We ran HSE06 on Fe17ZnMg6O31N in P1 and found that its theoretical band-gap energy is 2.71 eV. We ran HSE06 on Mg2(CH2O2N)(BO3) in C2 and found that its theoretical band-gap energy is 6.19 eV. When Au4Ag12Te7Se in R3 is calculated with HSE06 with spin-orbit coupling, the theoretical band-gap energy is 0.58 eV. We ran r2SCAN on the tin molybdenum oxide SnMo2O6 in P2_1/c and found that its theoretical band-gap energy is 0.00 eV. When Re2Ta2Ba3K2O13 in Cmcm is calculated with HSE06, the theoretical band-gap energy is 1.46 eV. We ran HSE06 on LaNdMn2As2Te2 in P21/m (remark: 4f levels left out) and found that its theoretical band-gap energy is 0.63 eV. When Ni2InGaO5 in P-1 is calculated with r2SCAN+U, the theoretical band-gap energy is 2.03 eV. We ran HSE06 on the barium manganese oxide Ba4Mn3O10 in Cmce and found that its theoretical band-gap energy is 3.68 eV. We ran HSE06 on V2SiS4 in Fd-3m and found that its theoretical band-gap energy is 1.55 eV. We ran r2SCAN on the strontium tin tungsten oxide Sr2SnWO6 in P2_1/c and found that its theoretical band-gap energy is 1.10 eV. We ran HSE06 with spin-orbit coupling on the K-Hg-Sn compound K2HgSn in P6_3/mmc and found that its theoretical band-gap energy is 0.37 eV. We ran HSE06 on the bismuth protactinium plutonium oxide BiPaPuO6 in C2/m and found that its theoretical band-gap energy is 2.99 eV. When Ba2ZrMoO6 in P4/mmm is calculated with HSE06, the theoretical band-gap energy is 1.39 eV. When TeS7 in P21 is calculated with HSE06, the theoretical band-gap energy is 2.55 eV. When InCrO3 in R-3 is calculated with r2SCAN+U, the theoretical band-gap energy is 2.30 eV. We ran r2SCAN on the yttrium germanide Y4Ge in I4/mmm and found that its theoretical band-gap energy is 0.00 eV. We ran an optimally tuned hybrid on Li8TiP4 in P42mc and found that its theoretical band-gap energy is 1.87 eV. When the Ti-Ir-Cu compound Ti6IrCu in P-4m2 is calculated with r2SCAN, the theoretical band-gap energy is 0.00 eV. When Y4O5 in P2 (no spin) is calculated with r2SCAN, the theoretical band-gap energy is 0.29 eV. When the zinc beryllium sulfide ZnBeS2 in Pmn2_1 is calculated with r2SCAN+rVV10, the theoretical band-gap energy is 3.21 eV. We ran r2SCAN+U on the titanium vanadium oxide TiV2O4 in Cm and found that its theoretical band-gap energy is 0.68 eV. We ran r2SCAN+rVV10 on Zn2TeSe in I-42d and found that its theoretical band-gap energy is 1.77 eV. In the lab, ZnSe0.5Te0.5 (alloy, F-43m) shows a band gap of 2.12 eV. We ran r2SCAN+rVV10 on RbLiMnTe2 in I-4m2 and found that its theoretical band-gap energy is 2.02 eV. We ran HSE06 on ZnBeSe2O8 in P-4 and found that its theoretical band-gap energy is 5.78 eV.